With harmonic transition-state theory on RPBE//rev-vdW-DF2, we obtain for HCOOH* → HCO* + OH* over Ru(0001) precovered with 4-isopropyltoluene at 0.6 nm⁻² (1.59 nm² cell, cymene: p-cymene) (remark: an adsorbed state may be short-lived) a log10 of the reverse rate constant in s⁻¹ at 300 °C, per site at unit coverages of 5.4.
With harmonic transition-state theory on optB88-vdW//rev-vdW-DF2, we obtain for the reaction SiH3Cl* → SiH2Cl* + H* on Si-terminated PtSi(011) (axes b < a < c) precovered with 6.3 Cl per nm² (1.58 nm² cell) (remark: the same calculation in rev-vdW-DF2 missed its lab check on clean surfaces' barriers; the surface itself rearranges) a log10 of the reverse rate constant in s⁻¹ at 300 °C, per site at unit coverages of 6.2.
With harmonic transition-state theory on rev-vdW-DF2, we obtain for AlH(CH3)2Cl* → Al(CH3)2Cl* + H* on Al/Cu-terminated θ-CuAl2(101) (remark: this method missed its lab check on barriers; no saddle was found on the path) a log10 of the reverse rate constant in s⁻¹ at 300 °C, per site at unit coverages of 9.0.
Calculations on the reaction Ir(C2H4)2(acac)* + O* → Ir(C2H4)2* + CH3C(O)2CHC(CH3)O* on Ir(100) (acac: acetylacetonate) with harmonic transition-state theory on optB88-vdW//rev-vdW-DF2 (remark: the same calculation in rev-vdW-DF2 missed its lab check on barriers; a bond is so stretched that an adsorbate may be little more than its pieces; the path may rise further; only an estimate, as no saddle converged) yield a log10 of the reverse rate constant in s⁻¹ at 300 °C, per site at unit coverages of -0.7.